Computed values

crystal; space group; case; method; remark; result
InB6N4Sb3; Imm2; -; PBEsol; -; density of electronic states g(E) within roughly 0.4 eV on either side of the Fermi level 0.193 states/eV per atom
MnAl; P4/mmm; spins up-up-down; HSEsol; doubtful; energy difference ΔE with respect to the FM-initialised solution 22.79 meV per Mn atom
CoPtCu5; R3m; +1.2% biaxial strain in the (0001) plane; PBEsol; -; computed bandgap 0.0 eV
Ge2Si; I4/mcm; -; r²SCAN; -; density of electronic states g(E) within roughly 0.2 eV on either side of the Fermi level 0.388 states/eV per atom